We ran r2SCAN on ErScO3 [P63cm] (remark: 4f moments left out) and found that its net spin moment is 0.00 μB per atom. When NaPtP [P213] is calculated with phonons alone in r²SCAN, at 300 K, the electron λ$_{mfp}$ (300 K, r2SCAN) is 8.0 nm. We ran r2SCAN on V$_{2}$URaN$_{6}$ [P4/mmm, tetragonal] and found that its net spin moment is 0.00 μB per atom. When Na$_{6}$O$_{4}$ [P-1, triclinic] is calculated with r²SCAN+rVV10, the mass density is 2.48 g/cm³ and the cohesive energy is 3.11 eV per atom.